[vdW-DF] (100)-oriented ZrScTe surface [P4/nmm], 12.2 Å film (remark: doubtful: it includes the strain energy of another functional's geometry): specific surface energy = 0.96 J/m^2
[r2SCAN] (101)-oriented Nb3B2 surface [P4/mbm], 7.2 Å film: specific surface energy = 3.43 J/m^2
[vdW-DF-cx] W7Ni6 [R-3m], (10-11) surface, 12.2 Å film (remark: doubtful: it includes the strain energy of another functional's geometry): specific surface energy = 3.68 J/m^2
[PBEsol] Te [Pm-3m], (111) surface, 9.1 Å film: specific surface energy = 0.47 J/m^2